Q: What does LDA give for Fe2Ga (space group P-3m1)?
A: The formation energy from the elements is -0.13 eV/atom.

Q: What does SOGGA give for BaLu2O2 (space group I4/mmm)?
A: The formation energy from the elements is -2.26 eV/atom.